Calculated properties

a-InGaZnO₄ (cooling rate 270 K/ps), O atom (bonded to 3 In and 1 Ga at 1.86 to 2.23 Å), no defects, quench #1 by r²SCAN with semicore states (remark: such values missed their lab check; a learned potential made the glass) => ¹⁷O NMR quadrupolar coupling parameter C_Q 1.79 MHz